Computed values

crystal & symmetry & system & functional & remark & result & expt. \\
\hline
SnO$_2$ (stannic oxide) & P3$_2$21, trigonal & - & PBE & - & computed direct gap E$_g$,dir 1.607 eV & SnO2 (P42/mnm): band gap = 3.5 eV (approximate) \\
CsKGe$_2$Br$_6$ & Pm, monoclinic & - & rev-vdW-DF2 & doubtful & direction-averaged hole mass m$_h$ (harmonic mean) 2.594 m_e & - \\
YScInN$_3$ & I4mm, tetragonal & +2% biaxial strain in the (100) plane, other dimensions held & rev-vdW-DF2 & - & direction-averaged hole mass m$_h$ (harmonic mean) 0.370 m_e & - \\
GeBi$_2$Te$_4$ & - & 2D sheet, -1.6% biaxial strain in its plane & PBEsol & doubtful & E$_{vac}$ − E$_{VBM}$ 5.06 eV & - \\
NbO$_2$ (niobium(IV) oxide) & - & 2D sheet & r2SCAN & - & electronic density of states near the Fermi level (within about 0.2 eV) 0.742 states/eV per atom & - \\
Ca$_2$TiSnO$_6$ & P4/mmm, tetragonal & - & r2SCAN & doubtful & m$_e$* 1.98 m_e & - \\
SnBiSbTe4 & - & sheet, -3% biaxial strain in its plane & PBE & - & mean nearest-neighbour distance 3.074 Å; vertical height h between the lowest and highest atoms 11.55 Å; shortest Bi–neighbor distance in the first coordination shell 3.046 Å; maximum first-shell Bi–neighbour separation r$_{max}$ 3.275 Å & - \\
Nb$_2$TiN$_3$ & I4/mmm, tetragonal & - & PBEsol & without LO-TO splitting & ω$_{max}$(Γ) 594 cm^-1 & - \\